HSE run on MgScZnIn [No. 216], (110) slab, 7.2 Å thick layer finished: work function = 4.09 eV